Simulation summary

1. Li2ZrN2 (P-3m1, #164): r2SCAN magnetic moment 0.00 μB/atom
2. NbIr2 (Immm, #71): r2SCAN magnetic moment 0.00 μB/atom
3. LaGeSbO6 (P312, #149): r2SCAN magnetic moment 0.00 μB/atom
4. LaB2N3 (P6/mmm, #191): HSE06+D3 magnetic moment 0.00 μB/atom
5. sulvanite-type Cu3NbTe4: r2SCAN+rVV10 magnetic moment 0.00 μB/atom
6. Ba3PtO (P3m1, #156): r2SCAN+rVV10 magnetic moment 0.00 μB/atom
7. Rb3Cu3As2 (P63mc, #186): r2SCAN+rVV10 magnetic moment 0.00 μB/atom
8. VNiPt7Cu (Pm, #6): r2SCAN magnetic moment 0.00 μB/atom
9. Ta2Si (I4/mcm, #140): r2SCAN+rVV10 magnetic moment 0.00 μB/atom
10. Pd13Tl3 (P4/mmm): r2SCAN (remark: the magnetic order is undecided) magnetic moment 0.03 μB/atom
11. PtBe2 (Fd-3m, #227): PBE magnetic moment 0.00 μB/atom
12. PrPd2H2 (P6/mmm, #191): r2SCAN (remark: 4f moments left out) magnetic moment 0.00 μB/atom
13. Sr2MgMoO6 (I4/m, #87): r2SCAN+rVV10 magnetic moment 0.00 μB/atom
14. BiSbBr6 (P312, #149): optB86b-vdW magnetic moment 0.00 μB/atom
15. PtTe (R-3m, #166): optB86b-vdW magnetic moment 0.00 μB/atom
16. BaZnO2 (P3121): r2SCAN+rVV10 magnetic moment 0.00 μB/atom
17. γ-CuI: HSE06+D3 magnetic moment 0.00 μB/atom
18. KBaFe2O6 (R-3m, #166): r2SCAN magnetic moment 0.00 μB/atom
19. NaBrO3 (P213): r2SCAN magnetic moment 0.00 μB/atom
20. BaYSi4N7 (P63mc): r2SCAN magnetic moment 0.00 μB/atom
21. alpha-PtO2 (P-3m1): r2SCAN+rVV10 magnetic moment 0.00 μB/atom
22. zinc-blende AlAs (F-43m): HSE06+D3 magnetic moment 0.00 μB/atom
23. K2Mg(CO3)2 (R-3m, #166): HSE06+D3 magnetic moment 0.00 μB/atom
24. NaRu6P4 (P-6m2, #187): r2SCAN magnetic moment 0.00 μB/atom
25. CdCl2 (I41/amd, #141): r2SCAN+D4 magnetic moment 0.00 μB/atom
26. Mg2OCl2 (R-3m, #166): optB86b-vdW magnetic moment 0.00 μB/atom
27. BaSr6O2(O2)5 (C2/m): r2SCAN magnetic moment 0.00 μB/atom
28. K2ZnBr4 (P21/m, #11): r2SCAN+rVV10 magnetic moment 0.00 μB/atom
29. AcAlN2 (P4/nmm): r2SCAN+rVV10 magnetic moment 0.00 μB/atom
30. LiEr2Ni2 (P4/mbm, #127): r2SCAN (remark: 4f moments left out) magnetic moment 0.00 μB/atom
31. rock-salt VC (Fm-3m): r2SCAN+rVV10 magnetic moment 0.00 μB/atom
32. Bi2O2Se (I4/mmm): r2SCAN+rVV10 magnetic moment 0.00 μB/atom